VF3 (Pnma) | HSE06 | magnetic moment per atom: 0.50 μ_B/atom